Calculated properties

Within DFT-PBEsol, In1 N8 Sc1 Y6 (P2/m) (under uniaxial strain of -0.8% in the [100] direction) is found to have a directional harmonic mean hole mass ⟨1/mh*⟩⁻¹ of 0.453 m_e, a strain-induced change in total energy of 0.806 meV atom⁻¹ and a σ_uniaxial (tensile > 0) of -2.279 GPa.

Within DFT-PBEsol, Ba2 O9 Sn1 Sr1 Zr2 (P-3m1) (remark: doubtful) is found to have a directional harmonic mean hole mass ⟨1/mh*⟩⁻¹ of 1.181 m_e.